Calculated properties

When Pt₂Rh₈Fe in C2/m is calculated with r²SCAN, the C44 is 167 GPa, the C55 is 109 GPa, the C66 is 167 GPa, the C15 is -24.8 GPa, the C25 is -0.9 GPa and the C35 is 25.6 GPa. We ran r²SCAN on Be₅Zr in P6/mmm and found that its C11 is 244 GPa, its C12 is 92.6 GPa, its C13 is 52.8 GPa, its C33 is 278 GPa and its C44 is 169 GPa. When Co₃BaO₆ in C2/m is calculated with r2SCAN+U, the Pugh's ductility index (B/G) is 2.12, the longitudinal speed of sound is 6.03 km s⁻¹, the transverse speed of sound is 3.25 km s⁻¹, the average sound speed v_avg is 3.62 km s⁻¹, the θD is 462 K and the glass limit of κ_lat is 1.3 W/(m·K). We ran r2SCAN+rVV10 on RbLa2Br6 in C2/m and found that its a-axis electron effective mass is 0.19 m0 and its effective mass of electrons along the crystallographic b axis is 2.6 m0. We ran HSE on SnCoAs in Pmn2₁ and found that its calculated Eg is 0.00 eV. We ran r2SCAN+rVV10 on SrPtSb2 in Cmcm and found that its optical absorption per unit volume of a small spherical particle in water between 400 and 700 nm is 19 μm²/μm³ and its optical absorption per unit volume of a small spherical particle in water between 700 and 1350 nm is 7.6 μm²/μm³. When InCuNd in P-62m is calculated with r²SCAN, the reflectance at 450 nm is 47 %, the reflectance at 550 nm is 55 %, the reflectance at 633 nm is 50 % and the reflectance at 650 nm is 51 %. We ran r2SCAN+rVV10 on Bi₂In₂Cs₂O in C2/m and found that its energy separation between the two highest valence bands is 0.00 eV. When SO₃ in Ama2 is calculated with r2SCAN+rVV10, the CBM effective mass is 0.80 m0. When AuHfLaAs₃ in P2₁/m is calculated with r²SCAN, the L* (CIELAB colour) is 73, the a* value is -4, the colour coordinate b* is -1 and the chroma (C*ab) is 4. We ran r2SCAN+rVV10 on Bi₃PdCa₃ in C2/m and found that its calculated band gap including spin-orbit coupling is 0.00 eV. We ran r2SCAN+rVV10 on Y₂TlCsSe₄ in P-6m2 and found that its formation enthalpy is -1.82 eV per atom. We ran r²SCAN on Ta₂Ca₄O₉ in P6₃/m and found that its electron effective mass in the ab plane is 1.6 m0 and its electron mass parallel to the c-axis is 10 m0. We ran r2SCAN+U+rVV10 on K₂Co(CO₃)₂·4H₂O in P2₁/c and found that its number of 3p electrons per potassium atom in filled states is 6.0, its mean energy of the filled potassium 3p states measured from the valence band edge is -11.90 eV, its number of 3d electrons per cobalt atom in filled states is 7.2, its mean energy of the filled cobalt 3d states measured from the valence band edge is -2.11 eV, its number of 1s electrons per hydrogen atom in filled states is 0.4 and its mean energy of the filled hydrogen 1s states measured from the valence band edge is -7.74 eV. When AgPtRhO4 in Imma is calculated with r²SCAN, the calculated Eg is 0.99 eV. When Rh2O3(II)-type Al₂O₃ is calculated with r²SCAN, the C44 is 138 GPa, the C55 is 161 GPa and the C66 is 185 GPa. When SnAl₂Zr₅ in I4/mcm is calculated with r²SCAN, the calculated Eg is 0.00 eV. We ran r2SCAN+rVV10 shifted to the HSE06 gap on PuMg₂RbCl₈ in P-1 and found that its refractive index n (λ → ∞) is 1.62, its electronic contribution to the dielectric constant is 2.63, its refractive index at 589 nm is 1.64, its birefringence in the long-wavelength limit is 0.016, its double refraction for 589 nm light is 0.017 and its Abbe number (νd) is 56. We ran r2SCAN+rVV10 on La6Pt2AsSe3 in C2/m and found that its volume per atom is 28.4 A^3/atom. We ran r²SCAN on InCuMgLa in F-43m and found that its optical dielectric constant (real part, 633 nm) is -5.8 and its imaginary dielectric function ε2(633 nm) is 21. When Co2IrAl3 in P4/mmm is calculated with r²SCAN, the volume per atom is 12.1 A^3/atom. When AgO in P42/mmc is calculated with r²SCAN, the C11 is 139 GPa, the C12 is 85.2 GPa, the C13 is 117 GPa, the C33 is 226 GPa, the C44 is 3.1 GPa and the C66 is 0.7 GPa. We ran r²SCAN on Pd₇Sc in Fm-3m and found that its density of states at the Fermi energy is 0.89 per eV per atom. When NiAsTe in Pmn2₁ is calculated with r²SCAN, the L* (CIELAB colour) is 80, the a* value is 0.00, the colour coordinate b* is 0.00 and the chroma (C*ab) is 0.00. We ran r2SCAN+U on V₃O₁₁P₂ in P2₁/c and found that its electron m* at 14° relative to [101] is 6.5 m0, its electron m* at 3° relative to [10−1] is 16 m0 and its effective mass of electrons along the crystallographic b axis is 27 m0. We ran r2SCAN+rVV10 on LiCaI3 in P21/m and found that its C46 is 1.2 GPa. We ran r2SCAN+rVV10 on C4H8ErNO8 in P21 and found that its average Bader charge of N is -1.18 e, its average Bader charge of H is 0.30 e, its average Bader charge of Er is 2.33 e, its average Bader charge of C is 1.70 e and its average Bader charge of O is -1.29 e. When Cr₅B₂As in I4/mcm is calculated with r²SCAN, the number of 3d electrons per chromium atom in filled states is 5.1, the normalized first moment of the occupied Cr 3d projected density of states about EF is -2.61 eV, the number of 2p electrons per boron atom in filled states is 2.6, the normalized first moment of the occupied B 2p projected density of states about EF is -4.49 eV, the number of 4s electrons per arsenic atom in filled states is 1.4 and the normalized first moment of the occupied As 4s projected density of states about EF is -13.07 eV. We ran r²SCAN on AuNi₂Ta₂ in P4/mbm and found that its G is 87.2 GPa, its Young's modulus is 232 GPa, its negative ratio of transverse to axial strain is 0.33, its calculated density is 15.3 g/cm^3, its modulus of hydrostatic compression is 231 GPa and its universal anisotropy factor AU is 0.83. When V6RhSi in Pm-3 is calculated with r²SCAN, the C11 is 381 GPa, the C12 is 137 GPa and the C44 is 93.9 GPa. When GaLaSe₃ in C2/m is calculated with r²SCAN, the non-SOC r2SCAN band gap is 1.53 eV. When RuKRbCl₆ in P312 is calculated with r2SCAN+rVV10, the ab-plane hole mass is 17 m0 and the hole effective mass along the c axis is 42 m0.